Simulation summary

Crystal	Symmetry	System	lab value	Method	Result
Tl3TaSe4	I-43m	-	-	r2SCAN+rVV10	volume 31 Å³/atom
AgBi12Ga11O48	Cmmm, orthorhombic	-	-	HSE06	volume 12 Å³/atom
Sc3Hf2TiC4	P3m1, trigonal	O at infinite dilution	-	r2SCAN	heat of solution of O on C's site -7.44 eV; heat of solution of O on C's site at saturation -0.59 eV; change of volume by one atom of O on C's site -5.4 Å³
TiNi	Pnma	-	TiNi (austenite, Pm-3m): Young's modulus = 83 GPa (approximate value); TiNi (phase not stated): shear modulus = 27 GPa (parent (austenite) phase)	r2SCAN	shear modulus 58 GPa; Young's modulus 154 GPa
RaAl3	Cmcm, orthorhombic	spin-paired calculation	-	r2SCAN	calculated band gap 0.0 eV
Y2PtTe2	R-3m, rhombohedral	-	-	r2SCAN	shear modulus 9 GPa; Young's modulus 24 GPa
sodium cuprate(III)	C2/m, monoclinic	(100) face	-	r2SCAN+U+rVV10	ionization energy 5.8 eV
TlAg2Se2	I4/mmm	-	-	r2SCAN	energy of formation -0.2 eV/atom